First-principles data

Crystal	Case	Method	Remark	Result
an isolated pair of neutral Si and In atoms	lowest electronic state found, relative to the separate atoms	scalar-relativistic ωB97M-V	not checked against measurements	interaction energy at a separation of 1.2 Å 45.99 eV; interaction energy at a separation of 1.3 Å 30.64 eV; interaction energy at a separation of 1.4 Å 20.46 eV; interaction energy at a separation of 1.5 Å 13.51 eV; interaction energy at a separation of 1.6 Å 8.686 eV; interaction energy at a separation of 1.8 Å 2.982 eV
pair of neutral Sc and Pb atoms in vacuum	lowest-energy state found, with respect to the isolated atoms	scalar-relativistic LDA	not checked against measurements; lacks spin-orbit coupling, which matters here	interaction energy at a separation of 1.6 Å 16.10 eV; interaction energy at a separation of 1.8 Å 5.780 eV; interaction energy at a separation of 2 Å 1.006 eV; interaction energy at a separation of 2.2 Å -1.084 eV; interaction energy at a separation of 2.4 Å -2.209 eV; interaction energy at a separation of 2.6 Å -2.573 eV
an isolated pair of neutral Zn and La atoms	lowest electronic state found, relative to the separate atoms	scalar-relativistic LDA	not checked against measurements	interaction energy at a separation of 2.2 Å 0.510 eV; interaction energy at a separation of 2.4 Å -0.368 eV; interaction energy at a separation of 2.6 Å -0.712 eV
single gas-phase pair of neutral Re atoms	lowest-energy state found, with respect to the isolated atoms	scalar-relativistic r²SCAN	not checked against measurements; lacks spin-orbit coupling, which matters here	interaction energy at a separation of 1.1 Å 164.6 eV; interaction energy at a separation of 1.2 Å 97.96 eV; interaction energy at a separation of 1.3 Å 57.07 eV; interaction energy at a separation of 1.4 Å 31.78 eV; interaction energy at a separation of 1.5 Å 16.38 eV; interaction energy at a separation of 1.6 Å 7.191 eV
pair of neutral He and Si atoms in vacuum	lowest-energy state found, with respect to the isolated atoms	scalar-relativistic ωB97M-V	not checked against measurements	interaction energy at a separation of 0.25 Å 466.0 eV; interaction energy at a separation of 0.3 Å 331.1 eV; interaction energy at a separation of 0.35 Å 247.4 eV; interaction energy at a separation of 0.4 Å 189.4 eV; interaction energy at a separation of 0.45 Å 145.9 eV; interaction energy at a separation of 0.5 Å 112.4 eV
an isolated pair of neutral Mn and Re atoms	lowest electronic state found, relative to the separate atoms	scalar-relativistic r²SCAN	not checked against measurements; lacks spin-orbit coupling, which matters here	interaction energy at a separation of 1 Å 126.4 eV; interaction energy at a separation of 1.1 Å 73.59 eV; interaction energy at a separation of 1.2 Å 41.96 eV; interaction energy at a separation of 1.3 Å 23.11 eV; interaction energy at a separation of 1.4 Å 12.13 eV; interaction energy at a separation of 1.5 Å 5.936 eV
pair of neutral Br and Pt atoms in vacuum	lowest-energy state found, with respect to the isolated atoms	scalar-relativistic PBE0	not checked against measurements; lacks spin-orbit coupling, which matters here	interaction energy at a separation of 1.1 Å 135.9 eV; interaction energy at a separation of 1.2 Å 84.11 eV; interaction energy at a separation of 1.3 Å 51.81 eV; interaction energy at a separation of 1.4 Å 31.33 eV; interaction energy at a separation of 1.5 Å 18.21 eV; interaction energy at a separation of 1.6 Å 9.783 eV
pair of neutral B and Kr atoms in vacuum	lowest-energy state found, with respect to the isolated atoms	scalar-relativistic MP2	not checked against measurements	interaction energy at a separation of 1.5 Å 5.842 eV; interaction energy at a separation of 1.6 Å 4.128 eV; interaction energy at a separation of 1.8 Å 2.214 eV; interaction energy at a separation of 2 Å 1.258 eV; interaction energy at a separation of 2.2 Å 0.719 eV; interaction energy at a separation of 2.4 Å 0.396 eV
pair of neutral Co and Sb atoms in vacuum	lowest-energy state found, with respect to the isolated atoms	scalar-relativistic ωB97M-V	not checked against measurements	interaction energy at a separation of 0.7 Å 644.9 eV; interaction energy at a separation of 0.8 Å 396.7 eV; interaction energy at a separation of 0.9 Å 250.9 eV; interaction energy at a separation of 1 Å 160.1 eV; interaction energy at a separation of 1.1 Å 100.9 eV; interaction energy at a separation of 1.2 Å 63.82 eV
an isolated pair of neutral Mn and Ni atoms	lowest electronic state found, relative to the separate atoms	scalar-relativistic ωB97M-V	not checked against measurements	interaction energy at a separation of 0.25 Å 7579.4 eV; interaction energy at a separation of 0.3 Å 4886.8 eV; interaction energy at a separation of 0.35 Å 3326.7 eV; interaction energy at a separation of 0.4 Å 2361.8 eV; interaction energy at a separation of 0.45 Å 1635.0 eV; interaction energy at a separation of 0.5 Å 1138.7 eV
an isolated pair of neutral Ne and Zn atoms	lowest electronic state found, relative to the separate atoms	scalar-relativistic ωB97M-V	not checked against measurements	interaction energy at a separation of 1 Å 48.20 eV; interaction energy at a separation of 1.1 Å 29.52 eV; interaction energy at a separation of 1.2 Å 18.37 eV; interaction energy at a separation of 1.3 Å 11.69 eV; interaction energy at a separation of 1.4 Å 7.633 eV; interaction energy at a separation of 1.5 Å 5.124 eV
pair of neutral He and Ga atoms in vacuum	lowest-energy state found, with respect to the isolated atoms	scalar-relativistic LDA	not checked against measurements	interaction energy at a separation of 0.07 Å 7600.4 eV; interaction energy at a separation of 0.1 Å 4460.5 eV; interaction energy at a separation of 0.125 Å 3119.2 eV; interaction energy at a separation of 0.15 Å 2280.4 eV; interaction energy at a separation of 0.2 Å 1312.8 eV; interaction energy at a separation of 0.25 Å 806.7 eV
an isolated pair of neutral Sc and Te atoms	lowest electronic state found, relative to the separate atoms	scalar-relativistic MP2	not checked against measurements	interaction energy at a separation of 2 Å -0.223 eV; interaction energy at a separation of 2.2 Å -2.618 eV
pair of neutral S and Hf atoms in vacuum	lowest-energy state found, with respect to the isolated atoms	scalar-relativistic CCSD(T)	not checked against measurements; lacks spin-orbit coupling, which matters here; less sure, as one determinant describes the pair poorly	interaction energy at a separation of 1 Å 123.9 eV; interaction energy at a separation of 1.1 Å 78.41 eV
an isolated pair of neutral Mn and Ge atoms	lowest electronic state found, relative to the separate atoms	scalar-relativistic LDA	not checked against measurements	interaction energy at a separation of 0.25 Å 8459.3 eV; interaction energy at a separation of 0.3 Å 5493.0 eV; interaction energy at a separation of 0.35 Å 3778.7 eV; interaction energy at a separation of 0.4 Å 2589.7 eV; interaction energy at a separation of 0.45 Å 1784.6 eV; interaction energy at a separation of 0.5 Å 1264.3 eV
an isolated pair of neutral S and Lu atoms	lowest electronic state found, relative to the separate atoms	scalar-relativistic ωB97M-V	not checked against measurements	interaction energy at a separation of 0.25 Å 10557.8 eV; interaction energy at a separation of 0.3 Å 6698.2 eV; interaction energy at a separation of 0.35 Å 4472.6 eV; interaction energy at a separation of 0.4 Å 3102.6 eV; interaction energy at a separation of 0.45 Å 2200.8 eV; interaction energy at a separation of 0.5 Å 1580.5 eV